Sc-substituted polar orthorhombic Hf0.5Zr0.5O2 with Sc on 6.25% of cation sites, having compensating vacancies on 1.56% and uncompensated vacancies on 3.12% of its O sites, fully relaxed, one Hf15Zr15Sc2O61 special quasirandom structure (SQS), single-domain, x_1 along the long axis and x_3 along P, with P referenced to fluorite
functional: DFT (LDA)
remark: not checked against measurements
elastic stiffness constant C44: 82 GPa
elastic stiffness constant C55: 88 GPa
elastic stiffness constant C66: 120 GPa

4H-SiC (P63mc) with Ga on 2.08% of the C sites (1.0×10²¹ cm⁻³), periodic array of neutral dopants, site beside 4 Si (hexagonal), at the undoped r2SCAN lattice, site symmetry 3m, no spin-orbit coupling
functional: TASK on r²SCAN geometries
remark: not checked against measurements; another form is close in energy, and other methods may prefer it; the valence band edge is ill-defined
calculated mean energy of the majority-spin Ga p level in the gap (above the valence band edge): 0.72 eV
calculated bottom of the majority-spin Ga p level in the gap (above the valence band edge): 0.62 eV
calculated top of the majority-spin Ga p level in the gap (above the valence band edge): 0.85 eV
occupancy of the majority-spin Ga p level in the band gap: 100 %
share on Ga of the majority-spin Ga p level in the gap: 30 %

antiparallel PtS2/GaS heterobilayer with AbbA CbA stacking (PtS2 on top), stacking listed bottom to top, anions in uppercase, layers strained to a common in-plane lattice constant
functional: r²SCAN+rVV10
remark: not checked against measurements
ΔE_stack w.r.t. AbbA BaC: -1.18 meV per unit cell
interlayer gap Δz between the interfacial atomic planes: 3.041 Å
potential step ΔV (upper minus lower vacuum): -183.7 mV
wavenumber of the rigid-layer shear mode: 17.8 1/cm
rigid-layer breathing mode frequency: 27.3 1/cm
bottom-to-top interlayer electron transfer Δn: 5.30 ×10¹² cm⁻²

non-polar orthorhombic (Pbcn) HfO2 with Si on 6.25% of the cation sites, clamped to the polar phase's (001) plane at 0% biaxial strain, in its own lowest orientation, one quasi-random Hf30Si2O64 cell
functional: DFT-r2SCAN
remark: not checked against measurements
shortest axis of the pseudocubic unit cell: 4.997 Å
middle pseudocubic lattice parameter: 5.298 Å
longest pseudocubic axis: 5.542 Å

dissociation of adsorbed SiCl2SiCl3 into adsorbed SiCl3 and SiCl2 on the Si-terminated CoSi2(111) surface
functional: harmonic transition-state theory on optB88-vdW//rev-vdW-DF2
remark: the same calculation in rev-vdW-DF2 missed its lab check on barriers
log₁₀ of the forward rate constant kf (s⁻¹) at 200 °C: 6.3
log₁₀ of the forward rate constant kf (s⁻¹) at 300 °C: 7.4
log₁₀ of the forward rate constant kf (s⁻¹) at 400 °C: 8.1
log10(k_rev/s⁻¹) at 300 °C, per site at unit coverages: 2.0

a-In–Ga–Zn–O with cation ratio In:Ga:Zn = 10:1:1, O atom (bonded to 3 In; 3.34 Å from the defect) at interstitial H (charge -1; as a hydroxyl; nearest metals In at 2.6 Å, Zn at 2.6 Å, In at 2.7 Å, In at 2.8 Å and Zn at 2.9 Å)
functional: DFT-r2SCAN
remark: not checked against measurements; a learned potential made the glass; it may ionize in a larger cell; metals trap two of the electrons, and in HSE06 such forms are almost never as stable as charge +1; without the cell's charged background, about 0.2 eV higher per unit of positive charge; with the core hole its sign may differ
initial-state chemical shift of the O 1s binding energy from its mean in the defect-free film: 0.16 eV
initial-state O 1s core-level binding energy shift relative to the same atom in the defect-free structure: 0.13 eV

amorphous InGaZnO4 with a low mass density of 5.24 g cm⁻³, O atom (bonded to 2 Ga and 1 Zn; 3.46 Å from the defect) at an O vacancy (charge 0; the missing O was bonded to 2 In, 1 Ga and 1 Zn; nearest metals Ga at 1.6 Å, Zn at 1.7 Å, In at 2.5 Å, In at 3.2 Å and Ga at 3.8 Å)
functional: DFT-r2SCAN
remark: not checked against measurements; a learned potential made the glass; with the core hole its sign may differ
initial-state chemical shift of the O 1s binding energy from its mean in the defect-free film: -0.09 eV
initial-state O 1s core-level binding energy shift relative to the same atom in the defect-free structure: -0.26 eV

rupture of the Si–O bond of the HSQ model compound SiH(OSiH3)2–OSiH3 by the combined action of HF and H3O⁺ in aqueous media, with 3 extra water molecules treated explicitly, 1 mol L⁻¹ preassembled etchant, via an associative pathway
functional: LC-ωPBE-D3(BJ)/SMD//B3LYP-D4
remark: this method missed its lab check
relative Gibbs energy of the pre-reactive complex (25 °C, separated reactants as zero): 37.3 kJ/mol
G_rel of the 1st TS (Si–F formation with 3-fold H transfer, 25 °C, separated reactants as reference): 78.2 kJ/mol
Gibbs free energy of the first intermediate (adduct) relative to the separated reactants at 25 °C: 54.9 kJ/mol
ΔG(separated reactants → adduct Int2) at 25 °C: 56.2 kJ/mol
Gibbs free energy change from the separated reactants to the product complex at 25 °C: 26.6 kJ/mol